Y4Zr3O12 (space group R-3)
functional: DFT (r2SCAN)
calculated minimum direct energy gap: 4.497 eV

Cd2ZnSeTe2 (space group P3m1), S substituting for Te (site 3 of 4), 1 in 16
functional: hybrid DFT (HSE06)
remark: doubtful: it includes the strain energy of another functional's geometry
substitution energy E_sub: -0.4 eV